PET-OMAD-S (machine-learned potential) run on ZnInCd3 [No. 8] finished: min. optical phonon freq. at Γ (imag. as negative) = 47.14 cm⁻¹
TM run on YAg3P [P4mm] finished: DOS near E_F (about ±0.4 eV) = 0.369 states/eV per atom
GAM run on 3C-SiC, +4.5% biaxial strain in the (111) plane finished: computed bandgap energy = 1.7 eV; vs experiment: unstrained SiC (3C, F-43m): band gap 2.2 eV (bulk)
HSE06 run on RbMgTeI [No. 156] finished: computed bandgap energy = 3.3 eV
HSE06 run on BaZn2Pb3S6 [No. 12] finished: computed direct gap E_g,dir = 1.567 eV
r²SCAN run on AuAgBr6 [R-3] finished: computed bandgap energy = 0.2 eV
r²SCAN run on Hf6ZrTiPd4 [I4mm] finished: mean atomic volume = 19 Å^3/atom
PBEsol run on Pb2CdSnSe4 [R3m], -1.6% uniaxial strain along [0001] finished: energy relative to the unstrained structure = 0.992 meV per atom, uniaxial normal stress (compression negative) = -0.743 GPa